1. hydroxylated α-cristobalite SiO₂(101) with 4.9 OH/nm² as single silanols, ordered monolayer of the silanetriol C11H26O3Si (O-H* + R-Si(OH)3 → O-Si(OH)2R* + H2O, R = undecyl): rev-vdW-DF2 (remark: this kind of calculation missed its lab check; the silanes aren't cross-linked) preferred areal density based on per-molecule energy (2.45 versus 4.9) 2.45 molecules/nm²
2. clean (111) surface of copper, reaction [C5H4N]* + HfCl4 → Cl* + [C5H4N]HfCl3* at a full inhibitor layer of pyridine (bound by pyridine → C5H4N* + ½ H2; 4.7 per nm²), less one molecule per cell,, in-plane cell area 1.48 nm²: optB88-vdW//r2SCAN+rVV10 (remark: not checked against measurements; from a constrained structure, not a true saddle) ΔE‡ relative to the separated reactants 0.68 eV, ΔE‡ (from the adsorbed state) 1.52 eV
3. Ru(0001) with a quarter monolayer of atomic oxygen adsorbed at hcp hollows in a (2×2) arrangement, surface Ru atom (bonded to O and 9 Ru, and to 2 C and W of the adsorbate; 0.9 Å below the adsorbate-free surface's top heavy atom; one of 3 alike) beside intact adsorbed W(CO)6, θ = 0.99 nm⁻²: RPBE ΔSCF on r2SCAN+rVV10 geometries (remark: its lab check passed, but had no case like this; at best metastable, as a reacted form is lower) Fermi-referenced Ru 3d5/2 XPS binding energy calibrated to a single measured peak 280.17 eV, Ru 3d5/2 binding energy shift relative to the substrate peak 0.17 eV
4. MoF₅ adsorbed on the Mo(110) surface precovered with 23.2 × 10^14 B atoms/cm², slab cell with a surface area of 1.12 nm²: rev-vdW-DF2 (remark: a ligand has nearly left the adsorbed molecule) shortest Mo–B bond length between adsorbate and surface 2.41 Å, shortest F–B bond length between adsorbate and surface 1.40 Å, maximum Mo–F bond distance in the adsorbate 2.49 Å
5. free pair of neutral zinc and tantalum atoms, ΔE = E_pair − ΣE_atom, lowest electronic state identified: scalar-relativistic PBE0 (remark: not checked against measurements; lacks spin-orbit coupling, which matters here) E_int at R = 1 Å 158.0 eV, E_int at R = 1.1 Å 99.18 eV, E_int at R = 1.2 Å 63.19 eV, E_int at R = 1.3 Å 40.92 eV, E_int at R = 1.4 Å 26.93 eV, E_int at R = 1.5 Å 17.95 eV
6. Si(100)-(2×1):H with one H on each dimer atom, etch step (*O)(*Si)(*SiH)SiF + HF(g) → (*O)(*SiH)SiF2 + *SiH (HF breaking the Si-Si back bond; O inserted in one of its back bonds), 1.18 nm² slab cell: transition-state theory on r2SCAN+rVV10 (remark: this method missed its lab check on barriers) log10(rate/s⁻¹) per free site, from the gas at 1 Torr and 25 °C -16.2, log10(rate/s⁻¹) per free site, from the gas at 1 Torr and 250 °C -7.9, log10(rate/s⁻¹) per free site, from the gas at 1 Torr and 600 °C -3.4, log10 k_ads→TS (s⁻¹) at 25 °C, adsorbed state as reactant -12.8, log10 k_ads→TS (s⁻¹) at 250 °C, adsorbed state as reactant -1.9, log10 k_ads→TS (s⁻¹) at 600 °C, adsorbed state as reactant 3.8
7. gaseous GeH3(NHtBu)⁺, doublet, cation of: (tert-butylamino)germane: ωB97X-D3(BJ) ZPE 4.411 eV
8. unsupported (110) nanosheet comprising 8 cationic layers of m-HfO₂ (P21/c), 38 Å² surface cell, 2 × (one O swapped for 2 F) on each of the top and bottom faces: r2SCAN+rVV10 (remark: not checked against measurements) percent change in the distance between cation planes 1 and 2 with respect to the bulk (counting inward from each surface and averaging the two) 3.5 %, percent change in the distance between cation planes 2 and 3 with respect to the bulk (counting inward from each surface and averaging the two) -2.1 %, percent change in the distance between cation planes 3 and 4 with respect to the bulk (counting inward from each surface and averaging the two) 2.0 %, percent change in the distance between cation planes 4 and 5 with respect to the bulk (counting inward from each surface and averaging the two) -1.0 %
9. gas-phase reaction CrBr3 → CrBr2 + Br: ωB97M(2)//PBE0-D3(BJ) bond dissociation enthalpy, ΔH_298 234.5 kJ mol⁻¹
10. Si dangling bond (backed by three N) near the interface of SiO2 on Si3N4, a-Si₃N₄ side of interface 1, d = 6.8 Å: hybrid DFT (HSE06) (remark: one site in one model; a metastable level; a nearby site is lower; a lower state of another sort isn't counted; this method missed its lab check) vertical charge transition level above the VBM of amorphous Si₃N₄ (charge 0 → -1) 4.27 eV, E_rel (q: 0 → -1, after the vertical transition) 1.01 eV, vertical charge transition level above the VBM of amorphous Si₃N₄ (charge -1 → 0) 2.08 eV, E_rel (q: -1 → 0, after the vertical transition) 1.17 eV, ΔQ (0/-1) 2.2 amu^½ Å
11. bare Cu(111) versus amorphous HfO2 with 6.7 OH per nm², initial uptake of tetrakis(tert-butoxo)hafnium after the inhibitor 3-hexyne (100 Pa; a full layer wherever it stays), precursor at 10 Pa: transition-state theory on r2SCAN+rVV10 (no better than guessing on published processes) (remark: this method missed its lab check on sticking probabilities; first steps on ideal surfaces, not a film's selectivity; one patch of a glass that a learned potential made; this approach missed its lab check on selectivity; uptake on Cu(111) is rough) log10 of the ratio of the uptake rate on Cu(111) to that on HfO₂ at 250 °C -22.6, log10 of the ratio of the uptake rate on Cu(111) to that on HfO₂ at 350 °C -20.4
12. La–Sc co-doped polar o-phase Hf₀.₅Zr₀.₅O₂ (Pca2_1) with La on 6.25% and Sc on 6.25% of cation sites, compensated by vacancies on 3.12% of O sites, fully relaxed, single Hf₁₄Zr₁₄La₂Sc₂O₆₂ SQS: DFT (r2SCAN) (remark: not checked against measurements; the polar phase is strongly distorted) B_H 196 GPa, polycrystalline shear modulus in the Hill approximation 85 GPa
13. the gas-phase dissociation NiF(acac)⁺ → Ni(acac)⁺ + F, acac: acetylacetonato: ωB97M-V//ωB97X-D3(BJ) (remark: not checked against measurements; a ground state's spin is unsure; spin-contaminated) dissociation energy (T = 0 K) 3.08 eV
14. non-crystalline In–Ga–Zn oxide with [In]:[Ga]:[Zn] = 2:3:1, Ga atom (neighbours O at 1.96, 1.97, 2.00 and 2.04 Å; H at 1.63 and 1.78 Å; nearest metal Ga at 2.93 Å; 1.63 Å from the defect) at an O vacancy holding two H (charge 0; as two H on metals; the missing O was bonded to 1 In and 2 Ga; nearest metals Ga at 1.8 Å, In at 2.1 Å, Ga at 2.5 Å, Zn at 3.3 Å and Ga at 3.4 Å): LAK on r2SCAN geometries (remark: such values missed their lab check; a learned potential made the glass) ⁷¹Ga quadrupole coupling constant (C_Q) -15.4 MHz, EFG tensor asymmetry 0.66
15. (10-14) surface of NiCl₂, ligand transfer Cl* + CF3COOH → CF3COO* + HCl, which hands CF3COO to a top Ni atom (originally bonded to 5 Cl), 1.44 nm² slab cell: HSE06-D3(BJ)//r2SCAN+rVV10 (remark: r2SCAN+rVV10 missed its lab check on barriers; a lower path may exist) ΔE‡ relative to the adsorbed state 1.08 eV, saddle-point energy relative to the separated reactants 0.23 eV, reverse activation energy from the adsorbed products 0.06 eV, largest cumulative energy rise from any state to a later one on the reaction and desorption pathway 1.45 eV
16. free pair of neutral indium and antimony atoms, ΔE = E_pair − ΣE_atom, lowest electronic state identified: scalar-relativistic PBE0 (remark: not checked against measurements) E_int at R = 1.4 Å 48.73 eV, E_int at R = 1.5 Å 31.80 eV, E_int at R = 1.6 Å 20.69 eV, E_int at R = 1.8 Å 8.341 eV, E_int at R = 2 Å 2.785 eV, E_int at R = 2.2 Å 0.281 eV
17. gaseous CoClBr2⁺, quartet, rearranged, cation of: dibromochlorocobalt: ωB97X-D3(BJ) harmonic frequency ω_2 (of 6 modes, lowest first) 69 cm^-1, harmonic frequency ω_3 (of 6 modes, lowest first) 111 cm^-1, harmonic frequency ω_4 (of 6 modes, lowest first) 165 cm^-1, harmonic frequency ω_5 (of 6 modes, lowest first) 339 cm^-1, harmonic frequency ω_6 (of 6 modes, lowest first) 494 cm^-1
18. CO adsorbed on Si-terminated IrSi(011) (axes b < a < c): detailed balance with unit sticking on rev-vdW-DF2 (remark: this method missed its lab check on binding energies) log10(k_des/s⁻¹) at 200 °C 0.9, log10(k_des/s⁻¹) at 300 °C 3.5, log10(k_des/s⁻¹) at 400 °C 5.4
19. gas-phase dissociation Pd(allyl)(OH) → Pd(OH) + allyl: B2GP-PLYP-D3(BJ)//ωB97X-D3(BJ) (remark: not checked against measurements) ΔE_diss(0 K) 3.08 eV
20. non-crystalline In–Ga–Zn oxide with [In]:[Ga]:[Zn] = 1:3:2, In atom (neighbours O at 2.18, 2.24 and 2.29 Å; H at 1.86 Å; nearest metal Zn at 2.68 Å; 1.86 Å from the defect) at an O vacancy holding one H (charge -1; as H on metal; the missing O was bonded to 2 In, 1 Ga and 1 Zn; nearest metals In at 2.0 Å, In at 2.2 Å, Ga at 2.2 Å, Zn at 2.3 Å and Ga at 3.5 Å): HSE06 ΔSCF on r2SCAN geometries (remark: not checked against measurements; a learned potential made the glass; metals trap two of the electrons, and in HSE06 such forms are almost never as stable as charge +1; without the cell's charged background, about 0.2 eV higher per unit of positive charge) XPS chemical shift ΔE_b of the In 3d level relative to its mean in the defect-free film 0.15 eV
21. zinc-blende AlAs (F-43m), Ba on Al's site: DD-RSH-CAM (remark: this method missed its lab check on levels) spectral width of the emission at room temperature (h⁺ capture, initial q = -1) 0.29 eV
22. antiperovskite CdNNi₃, r²SCAN geometry: PBEsol + Boltzmann transport with a constant relaxation time (remark: the same calculation in r2SCAN missed its lab check on Hall coefficients for a constant mean free path; the mean Hall coefficient's sign depends on the scattering that is assumed) ordinary R_H at 295 K (low-field limit, negative if electron-like) -1.25 ×10⁻¹⁰ m³/C
23. gaseous MoOCl⁺, triplet, cation of: chlorooxomolybdenum: r2SCAN-D4//ωB97X-D3(BJ) (remark: the singlet is spin-contaminated, so the true gap is probably about twice this) singlet energy relative to the triplet (without ZPE) 0.17 eV
24. reaction Al(Me-amd)(CH3)2* → Al(Me-amd)(CH3)* + CH3* on Ni(111), Me-amd: N,N'-dimethylacetamidinate: rev-vdW-DF2 (remark: this method missed its lab check) activation energy from the adsorbed reactant 0.07 eV, saddle-point energy with respect to the gaseous reactant -1.73 eV